DFT results

r²SCAN run on Hf-Zr-Zn compound HfZrZn3 [Cmcm] finished: average volume per atom = 17.5 Å^3/atom
r²SCAN run on Ca-Pt-Ga compound Ca3Pt7Ga2 [R-3m] finished: average volume per atom = 18.3 Å^3/atom